Computed values

1. (Ga, V)-codoped t-ZrO2 (P42/nmc) with dopants on 6.25% and 6.25% of cation sites, respectively, stress-free, one quasi-random Zr28Ga2V2O64 cell: hybrid DFT (HSE06) (remark: not checked against measurements; the tetragonal cell is distorted, and is tetragonal only on average) smallest of the three pseudocubic lattice parameters 5.067 angstrom, intermediate pseudocubic lattice constant 5.084 angstrom, length of the longest pseudocubic cell edge 5.224 angstrom
2. amorphous InGaZnO_x (In/Ga/Zn molar ratio 1/4/1), O atom (bonded to 2 In and 1 Ga; 2.65 Å from the defect) at an O vacancy (charge +2; the missing O was bonded to 1 In and 2 Ga; nearest metals In at 2.2 Å, Ga at 2.7 Å, Ga at 2.8 Å, In at 3.3 Å and Ga at 3.5 Å): DFT (r2SCAN) (remark: such values missed their lab check; a learned potential made the glass) C_Q(¹⁷O) 5.49 MHz, EFG asymmetry parameter η 0.32
3. 4H-SiC (P63mc), interstitial N next to interstitial N, 4H polytype, charge +1, spin 1/2, about C1 symmetry, nucleus: Si with 4 C at 1.85 to 1.90 Å, 2.77 Å from the atom with the most spin: r²SCAN on HSE06 geometries (remark: this charge is never the stable one) N↑ − N↓ in the atom's Voronoi cell 0.062 electrons
4. the reaction 4 CoSi(s) + [CoCl2]2(g) → 3 Co2Si(s) + SiCl4(g): optB88-vdW//rev-vdW-DF2 (remark: this method missed its lab check, putting depositions too far uphill) ΔE_rxn (electronic) -3.65 eV, Δ_rG at 200 °C, p_i = 1 bar for every gas -3.27 eV, Δ_rG at 300 °C, p_i = 1 bar for every gas -3.19 eV, Δ_rG at 400 °C, p_i = 1 bar for every gas -3.12 eV
5. single oxygen vacancy co-decorated with H and F near the amorphous Al2O3/amorphous In3GaZn2O8 heterointerface, 0.4 Å into the amorphous Al2O3 from interface 1: DFT (r2SCAN) (remark: one site in one model; a lower structure may be missing; not checked against measurements) binding energy (positive if bound) relative to a free H atom and a free F atom (charge +2 before and after) 7.81 eV, binding energy (positive if bound) relative to a free H atom and a free F atom (Fermi level at the VBM of amorphous In3GaZn2O8) 7.81 eV, binding energy (positive if bound) relative to a free H atom and a free F atom (Fermi level at mid-gap of amorphous In3GaZn2O8) 7.81 eV, binding energy (positive if bound) relative to a free H atom and a free F atom (Fermi level at the CBM of amorphous In3GaZn2O8) 7.81 eV
6. amorphous Ga-Zn-O with Ga:Zn = 5:1, O atom (bonded to 3 Ga; to 2 Ga and 1 Zn without the defect; 3.12 Å from the defect) at an O vacancy (charge 0; the missing O was bonded to 3 Ga; nearest metals Ga at 1.6 Å, Ga at 1.6 Å, Ga at 2.3 Å, Ga at 3.3 Å and Ga at 3.7 Å): LAK on r²SCAN geometries (remark: such values missed their lab check; a learned potential made the glass; the sign means little, as η is near 1) C_Q(¹⁷O) 4.07 MHz
7. w-AlN with 12.5% of the cation sites occupied by Mg and 12.5% by Zr (dopants filling adjacent c-planes in sequence), stress-free, Al36Mg6Zr6N48 cell, single domain: hybrid DFT (HSE06) (remark: not checked against measurements) e33 1.34 C m⁻², e31 -0.49 C m⁻², e15 -0.46 C m⁻², clamped-film piezoelectric coefficient e31,f -0.97 C m⁻²
8. coincidence interface of Si-terminated CoSi2(111) with N-terminated wurtzite AlN(000-1), matched at 9:13 surface cells, rotated by 13.9°, AlN strained by 0.7% and 0.7%: r²SCAN+rVV10 (remark: not checked against measurements; an idealized interface; its electronic or magnetic state is unsure) work of cleaving inside the CoSi2, leaving its interfacial layer attached 3.26 J m-2
9. gaseous AuMe(N2)⁺, doublet, cation of: (dinitrogen)(methyl)gold: ωB97X-D3(BJ) charge on the Au atom from Hirshfeld population analysis (HPA) 0.65 e, total Hirshfeld charge of the methyl group 0.16 e, Hirshfeld charge on the dinitrogen ligand 0.18 e, unpaired spin population on gold from Hirshfeld analysis 0.60, Hirshfeld spin population ρ_s(CH₃) 0.40, Hirshfeld spin population on the dinitrogen ligand 0.00
10. SnO2 (P42/mnm) with As on 4.17% of the Sn sites (1.1×10²¹ cm⁻³), periodic array of neutral dopants, at the undoped r2SCAN lattice, no spin-orbit coupling: HSE06 on r²SCAN geometries (remark: this method missed its lab check) computed E_g(doped) − E_g(undoped), taken between host-like band edges -0.437 eV
11. gaseous AlEt3⁻, doublet, anion of: triethylaluminium: ωB97X-D3(BJ) (remark: the ion is at best metastable) charge on the Al atom from Hirshfeld population analysis (HPA) 0.11 e, Hirshfeld charge of each ethyl fragment -0.37 e, unpaired spin population on aluminum from Hirshfeld analysis 0.71, Hirshfeld spin population on each ethyl ligand 0.1
12. Ga2O3 in the amorphous state, Ga atom (bonded to 4 O; 3.84 Å from the defect) at an O vacancy (charge +2; the missing O was bonded to 3 Ga; nearest metals Ga at 2.1 Å, Ga at 2.4 Å, Ga at 3.0 Å, Ga at 3.2 Å and Ga at 3.5 Å): DFT (r2SCAN) (remark: such values missed their lab check; a learned potential made the glass; the structure isn't a minimum in HSE06; includes a lasting rearrangement of the glass) gallium-71 quadrupolar coupling C_Q 33.2 MHz, EFG asymmetry parameter η 0.21
13. amorphous HfO2 with 6.7×10¹⁴ OH/cm², tricarbonyl(trimethylenemethane)ruthenium adsorbed on a full inhibitor layer of bis(dimethylamino)dimethylsilane (bound by SiMe2(NMe2)2 + H* → SiC4H12N* + C2H7N; 1.7 per nm²), less one molecule per cell,, 1.19 nm² cell: transition-state theory on r²SCAN+rVV10 (remark: not checked against measurements; one patch of a glass that a learned potential made; with estimated vibrations) k_B T² d ln k_des/dT for molecular desorption at 250 °C 0.90 eV, log10(ν_des / s⁻¹) for desorption of the intact molecule at 250 °C 17.1, lg(k_des/s⁻¹), molecular desorption, T = 150 °C 6.3, lg(k_des/s⁻¹), molecular desorption, T = 250 °C 8.4, lg(k_des/s⁻¹), molecular desorption, T = 350 °C 9.8
14. Ru(0001) (clean surface), F atom (in F5W; bonded to W) of the adsorbed product of the step WF6 → WF5* + F*, coverage 0.99 per nm²: RPBE ΔSCF on r²SCAN+rVV10 geometries (remark: not checked against measurements; the product may have lower forms) chemical shift of the fluorine 1s binding energy relative to fluorine bonded to tungsten in WF6 vapour, corrected by adding the work function of the adsorbate-free surface -3.90 eV
15. exchange reaction IrF6(g) + AlCl3(g) → IrClF5(g) + AlCl2F(g): transition-state theory with Eckart tunneling on PW6B95-D3(BJ)//ωB97X-D3(BJ) (remark: not checked against measurements; the pair may be trapped as a complex; strong spin-orbit coupling is left out) log10 of the high-pressure-limit rate constant (cm³ molecule⁻¹ s⁻¹) at 100 °C -15.8, log10 of the high-pressure-limit rate constant (cm³ molecule⁻¹ s⁻¹) at 200 °C -15.3, log10 of the high-pressure-limit rate constant (cm³ molecule⁻¹ s⁻¹) at 300 °C -14.9, log10 of the high-pressure-limit rate constant (cm³ molecule⁻¹ s⁻¹) at 400 °C -14.6
16. amorphous InGaZnO_x (In/Ga/Zn molar ratio 10/1/1), O atom (bonded to 4 In at 2.10 to 2.29 Å), defect-free, quenched sample 2: LAK on r²SCAN geometries (remark: such values missed their lab check; a learned potential made the glass) C_Q(¹⁷O) -1.83 MHz